formula & space group & system & functional & result \\
\hline
Ba$_{4}$PI$_{5}$ & C2/m, no. 12 & (010) face, 9.7 Å film & HSE12s & electron affinity 2.0 eV \\
Pt$_{7}$Cu$_{4}$ & P$\bar{1}$, no. 2 & (010) face, 4.6 Å film & vdW-DF-cx & work function 5.5 eV \\